## SrLa$_{4}$Ag$_{5}$, slab model of the (110) surface, t ≈ 8 Å, outermost Ag atoms replaced with Au
BEEF-vdW results
WF: 3.1 eV

## Hf$_{2}$ZrN(100) (Cmmm, No. 65), t$_{film}$ = 9.6 Å
r²SCAN+SOC results
WF: 4.1 eV